| Crystal | Space group | Case | Method | Remark | Result |
|---|---|---|---|---|---|
| AgBi2Se3Cl | P21/m | sulfur-for-chlorine substitution (S_Cl), 1 in 4 | PBEsol | - | substitution energy 1.62 eV |
| HfTi2V2N5(110) slab | I4/mmm | 6.3 Å film | r2SCAN | - | density of states within about 0.2 eV of the Fermi level 0.649 states/eV per atom |
| HgZn2SSe2 | P3m1 | neutral sulfur-on-selenium antisite (S_Se) (next to 1 Hg and 3 Zn), 24-atom cell, from the pure elements | LDA | - | formation energy -0.34 eV |
| Tl2SeI4 | I4/mmm | neutral thallium-site vacancy (V_Tl), 28-atom cell, from the pure elements | SevenNet-0 (machine-learned potential) | - | formation energy 1.27 eV |
| LaZrTaN3 | P21/m | neutral lanthanum-site vacancy (V_La), 24-atom cell | WC | - | density of states within about 0.4 eV of the Fermi level 0.348 states/eV per atom |
| GaSnBi | - | (110) film, about 12 Å thick, with Zn for the outermost Ga | r2SCAN | doubtful | density of states within about 0.2 eV of the Fermi level 0.531 states/eV per atom |
| NiPt | I41/amd | (001) surface, 9.5 Å film | PBEsol | - | magnetic moment 0.53 μB per atom |
| La2Sc4As2S | Cm | - | r2SCAN | - | transverse speed of sound in a polycrystal 2.573 km/s; elastic Debye temperature 294.5 K |
| BaPdS2 | Cmcm | - | PBEsol | - | bulk modulus 47 GPa |
| Cd2ZnSSe2(110) slab | Cmc21 | 12.4 Å film | HISS | - | ionization energy 6.43 eV |
| LaYAl2(110) slab | P4/mmm | 5.2 Å film | r2SCAN | - | work function 2.85 eV |
| Ti3FeS6 | P-31c | - | r²SCAN-L | - | density of states within about 0.4 eV of the Fermi level 0.539 states/eV per atom; spin polarisation near the Fermi level -31.65 %; largest spin moment on one atom 3.182 μB |
| Y2SnTe4 | C2/m | - | PET-MAD-S 1.6 (machine-learned potential) | - | shear modulus (Hill average) 15.56 GPa; Young's modulus (Hill average) 39.46 GPa; Poisson's ratio (Hill average) 0.268; longitudinal speed of sound in a polycrystal 3.030 km/s; transverse speed of sound in a polycrystal 1.706 km/s; elastic Debye temperature 171.4 K |
| LuGe2TaO8 | I-4 | neutral Ge vacancy (site 1 of 2), 24-atom cell, from the pure elements | HSE06 | - | formation energy 10.35 eV |
| ZnN2F2 | C2/m | - | rVV10 | - | lattice constant a 5.580 Å; lattice constant b 3.222 Å; lattice constant c 7.848 Å |
| MgIn7 | Fm-3m | cadmium-for-magnesium substitution (Cd_Mg), 1 in 4 | AM05 | doubtful: it includes the strain energy of another functional's geometry | substitution energy 0.35 eV |
| KNaPH | P3m1 | (11-20) surface, 14.9 Å film | PBEsol | - | calculated band gap 0.91 eV |
| PbTe2 | Pa-3 | (001) surface, 11.4 Å film | PBEsol | - | electron affinity 3.83 eV |
| Hf3ZrC2Sn2 | P3m1 | - | vdW-DF2 | - | density of states within about 0.2 eV of the Fermi level 0.396 states/eV per atom |
| La5Rh2Ge | Fmmm | - | HSE06 | - | density of states within about 0.4 eV of the Fermi level 0.735 states/eV per atom |
| InGa3PAs3 | R3m | (11-20) surface, 6.1 Å film | PBEsol | - | electron affinity 4.83 eV |
| ZrNCl | - | sheet | MS1 | - | electron affinity 4.46 eV |
| TaFeRhZn | F-43m | - | PBEsol | - | elastic constant C44 125.5 GPa; Poisson's ratio (Hill average) 0.312; longitudinal speed of sound in a polycrystal 5.492 km/s; transverse speed of sound in a polycrystal 2.871 km/s; elastic Debye temperature 402.3 K |
| Li3MgO | R-3m | - | PBEsol | - | volume 13.6 Å³ per atom |